Simulation summary

dimerized Si(100) (2×1) fully covered by OH/H pairs, one per dimer, with the OH groups in line along one side of the row, surface Si atom (bonded to H and 2 Si, and to C of the adsorbate; 1.4 Å below the adsorbate-free surface's top heavy atom) beside reacted acetic acid (inserted into a surface Si-Si bond), surface concentration Γ = 0.85 nm⁻² by r2SCAN ΔSCF on r2SCAN+rVV10 geometries (remark: other products may be lower) -> Si 2p3/2 binding energy (referenced to the vacuum level of the adsorbate-free surface, calibrated to one measured line) 104.04 eV, Si 2p3/2 BE shift from the substrate signal 0.46 eV, Si 2p3/2 BE shift from the substrate line (initial-state part only) 0.00 eV, relaxation contribution to the Si 2p3/2 chemical shift with respect to the substrate peak 0.46 eV